Crystal  System  Theory  Remark  Energy relative to the bulk rutile (P42/mnm) phase without strain [meV per cation]  Energy of the equally strained crystal that it was cut from relative to the bulk rutile (P42/mnm) phase without strain [meV per cation]
brookite TiO2(001) (Pbca, free-standing slab, 6 cation layers)  Miller indices referred to a 9.2 × 5.4 × 5.1 Å cell, under -2% biaxial strain, clean surfaces  r2SCAN+rVV10  not checked against measurements; these methods wrongly put other TiO2 phases below rutile  355.9  9.4